Computed values

| formula | space group | case | method | remark | result |
|---|---|---|---|---|---|
| SrCa4S5 | C2/m | (100) surface, 5.8 Å film | r²SCAN | - | surface energy 1.39 J/m² |
| orthorhombic Sn3CSi12 | Fmm2 | - | PET-MAD-S 1.6 (machine-learned potential) | doubtful: the cell and its end members may not have kept one structure | energy of mixing from CSi3 and SnSi3 in the P-4m2 structure 46.27 meV/atom |
| rhombohedral Ti5Ga2C3 | R-3m | - | r2SCAN+SOC | - | density of states within about 0.4 eV of the Fermi level 0.317 states/eV per atom |
| rhombohedral HfTiV2N4 | R3m | (11-20) slab, 6.0 Å film | r²SCAN | - | surface energy 2.39 J/m² |
| trigonal In5Ga3Se8 | P3m1 | In-site Si (site 5 of 5), 1 in 15 | rVV10 | - | computed gap between filled and empty levels 0.000 eV |
| orthorhombic Hf3Co4Si4 | Immm | neutral Hf vacancy defect (6-fold site), 33-atom cell | PBEsol | - | density of states within about 0.4 eV of the Fermi level 0.687 states/eV per atom |
| scheelite-type LuVO4 | I41/a | - | PBEsol | doubtful | energy of formation -3.05 eV per atom |
| rhombohedral BaIrRhCu | R3m | neutral Cu vacancy defect, 32-atom cell | r²SCAN | doubtful | net spin moment of the cell 9.236 μB |
| tetragonal Nb7Mo | I4/mmm | (100) slab, 6.9 Å film | MACE-MPA-0 (machine-learned potential) | - | surface energy 2.15 J/m² |
| monoclinic Cd2Zn2Se3Te | C2 | Zn-site Hg, 1 in 8 | DD-PBE0 | - | computed widest gap near the Fermi level 1.502 eV; computed gap between filled and empty levels 1.502 eV |
| CaNbO3 | R3c | Ag substituting for Ca, 1 in 6 | HSE06 | - | substitution energy 3.72 eV |
| orthorhombic MgZnS2 | Pmc21 | (010) slab, 13.5 Å film | HSE06 | - | ionization potential 6.75 eV |
| trigonal Ta2VO6 | P-31m | (11-20) slab, 10.3 Å film | LDA+U | doubtful: it includes the strain energy of another functional's geometry | surface energy 1.74 J/m² |
| tetragonal NbW5Mo4 | P4/mmm | - | PBEsol | - | lowest optical phonon at the zone centre (negative if imaginary) 57.97 cm⁻¹ |
| tetragonal CaNi4Si2 | P42/mnm | (001) slab, 3.6 Å film | r²SCAN | - | surface energy 1.83 J/m² |
| monoclinic Mo2ReSnS8 | Cm | - | r²SCAN | - | density of states within about 0.4 eV of the Fermi level 0.095 states/eV per atom |
| rhombohedral LiLuS2 | R-3m | neutral O interstitial defect, 28-atom cell | HSE06 | - | computed widest gap near the Fermi level 3.048 eV; computed gap between filled and empty levels 3.048 eV |
| Ru3CuAl8 | Immm | (010) surface, 12.5 Å film | HSE06 | doubtful: it includes the strain energy of another functional's geometry | surface energy 1.64 J/m² |
| orthorhombic AuCu2Zn | Pmm2 | - | MACE-MPA-0 (machine-learned potential) | - | bulk modulus 121 GPa |
| tetragonal Mg4ZnSn3 | P4/mmm | (110) slab, 11.3 Å film | N12 | - | work function 3.62 eV |
| Sc5Sn3 | P63/mcm | neutral Sn vacancy, 32-atom cell, Sn-rich | HSE06 | doubtful: it includes the strain energy of another functional's geometry | defect formation energy 3.63 eV |
| monoclinic CaTlBr3 | P21/m | - | rVV10 | - | computed band gap 3.29 eV |
| tetragonal Hf4FeSi | P4/mcc | - | SevenNet-l3i5 (machine-learned potential) | without LO-TO splitting | top optical phonon 294 cm⁻¹ |
| cubic Ta7Nb9 | Pm-3m | neutral Ta vacancy defect (site 1 of 3), 32-atom cell, Nb-rich | PET-OMAD-S (machine-learned potential) | - | defect formation energy 2.52 eV |